First-principles data

lanthanum-doped wurtzite Al0.67Sc0.33N (8.33% of cation sites) (σ = 0, monodomain, single SQS configuration, Al28Sc16La4N48) was studied in r²SCAN+rVV10 (remark: this method missed its lab check), where its piezoelectric strain constant d33 equals 20.1 pm/V, its piezoelectric strain constant d31 equals -7.8 pm/V, its piezoelectric strain constant d15 equals -5.4 pm/V and its effective d33,f of a film clamped by its substrate, along c equals 11.23 pm/V.